Simulation summary

* MnFe3 (I4/mmm), (100) surface, 3.4 Å film: PBEsol (remark: doubtful) specific surface energy 3.2 J m-2
* RuIr (Cm, no. 8), Pt_Ru (site 5 of 5), 1 of 15 replaced: LDA (remark: doubtful: it includes the strain energy of another functional's geometry) ΔE_sub 0.4 eV